DFT results

crystal & space group & theory & net spin moment [μ_B/atom] \\
\hline
Mg2VB6 & P6/mmm & r2SCAN & 0.00 \\
Li$_{2}$TiV$_{3}$O$_{8}$ & R$\bar{3}$m & r2SCAN & 0.00 \\
LiBaTaSe$_{4}$ & I$\bar{4}$ & PBE & 0.00 \\
MgNbO$_{3}$ & R32 & r2SCAN & 0.00 \\